Simulation summary

* SrAl4 (I4/mmm): r2SCAN, from the Fermi surface average Drude plasma frequency 4.36 eV
* Zr<sub>5</sub>CuSn<sub>3</sub> (#193): r2SCAN, from the Fermi surface average Drude plasma frequency 2.57 eV